Computed values

amorphous InGaZnO₄ quenched at 270 K/ps, Zn atom (bonded to 4 O at 1.90 to 2.31 Å), defect-free, quenched sample 8; DFT (r2SCAN) (remark: such values missed their lab check; a learned potential made the glass); ⁶⁷Zn quadrupolar coupling constant C_Q: -33.2 MHz; electric field gradient asymmetry parameter: 0.77
amorphous In-Zn oxide (In:Zn = 1:5), Zn atom (bonded to 4 O; 3.13 Å from the defect) at interstitial H (charge -1; as H on metal; nearest metals Zn at 1.7 Å, Zn at 1.9 Å, Zn at 2.3 Å, Zn at 2.6 Å and Zn at 3.1 Å); LAK on r²SCAN geometries (remark: such values missed their lab check; a learned potential made the glass; usually not the lowest form at this charge); ⁶⁷Zn quadrupolar coupling constant C_Q: 28.0 MHz
In-Ga-Zn oxide (amorphous, 4:2:3 metal atomic ratio), Zn atom (bonded to 5 O; to 4 O without the defect; 2.46 Å from the defect) at interstitial H (charge +1; as a hydroxyl; nearest metals Zn at 2.5 Å, Zn at 2.5 Å, In at 2.5 Å, Ga at 2.8 Å and Ga at 2.8 Å); DFT (r2SCAN) (remark: such values missed their lab check; a learned potential made the glass); ⁶⁷Zn quadrupolar coupling constant C_Q: -12.7 MHz; electric field gradient asymmetry parameter: 0.38
In-Ga-Zn oxide (amorphous, 1:3:6 metal atomic ratio), Zn atom (bonded to 4 O at 1.89 to 2.05 Å), defect-free, quenched sample 3; DFT (r2SCAN) (remark: such values missed their lab check; a learned potential made the glass); ⁶⁷Zn quadrupolar coupling constant C_Q: 15.1 MHz; electric field gradient asymmetry parameter: 0.39
amorphous In-Zn oxide (In:Zn = 1:3), Zn atom (bonded to 3 O; to 4 O without the defect; 1.77 Å from the defect) at an O vacancy holding one H (charge -1; as H on metal; the missing O was bonded to 1 In and 3 Zn; nearest metals In at 1.4 Å, Zn at 1.8 Å, Zn at 2.1 Å, Zn at 2.7 Å and Zn at 3.3 Å); LAK on r²SCAN geometries (remark: such values missed their lab check; a learned potential made the glass; it may ionize in a larger cell; metals trap two of the electrons, and in HSE06 such forms are almost never as stable as charge +1; the sign means little, as η is near 1); ⁶⁷Zn quadrupolar coupling constant C_Q: -15.0 MHz
In-Ga-Zn oxide (amorphous, 1:1:2 metal atomic ratio), Zn atom (bonded to 5 O; 3.27 Å from the defect) at an O vacancy holding one H (charge -1; as H on metal; the missing O was bonded to 2 Ga and 1 Zn; nearest metals In at 1.8 Å, Zn at 2.1 Å, Ga at 2.7 Å, In at 3.0 Å and Ga at 3.1 Å); HSE06 on r²SCAN geometries (remark: such values missed their lab check; a learned potential made the glass; it may ionize in a larger cell; metals trap two of the electrons, and in HSE06 such forms are almost never as stable as charge +1); ⁶⁷Zn quadrupolar coupling constant C_Q: -23.6 MHz
In-Ga-Zn oxide (amorphous, 1:1:4 metal atomic ratio), Zn atom (bonded to 4 O at 1.95 to 2.03 Å), defect-free, quenched sample 1; LAK on r²SCAN geometries (remark: such values missed their lab check; a learned potential made the glass; the sign means little, as η is near 1); ⁶⁷Zn quadrupolar coupling constant C_Q: -16.3 MHz
amorphous gallium-zinc oxide (1:5 Ga:Zn), Zn atom (bonded to 4 O; 2.62 Å from the defect) at interstitial H (charge +1; as a hydroxyl; nearest metals Zn at 2.4 Å, Zn at 2.5 Å, Zn at 2.5 Å, Zn at 2.6 Å and Zn at 2.6 Å); LAK on r²SCAN geometries (remark: such values missed their lab check; a learned potential made the glass); ⁶⁷Zn quadrupolar coupling constant C_Q: 29.1 MHz
In-Ga-Zn oxide (amorphous, 2:1:3 metal atomic ratio), Zn atom (neighbours O at 1.92 and 1.92 Å; H at 1.55 Å; nearest metal Zn at 2.90 Å; 1.55 Å from the defect) at an O vacancy holding two H (charge 0; as two H on metals; the missing O was bonded to 1 In and 2 Zn; nearest metals Zn at 2.2 Å, In at 2.2 Å, Zn at 2.4 Å, In at 2.9 Å and Zn at 3.2 Å); LAK on r²SCAN geometries (remark: such values missed their lab check; a learned potential made the glass); ⁶⁷Zn quadrupolar coupling constant C_Q: 58.6 MHz; electric field gradient asymmetry parameter: 0.40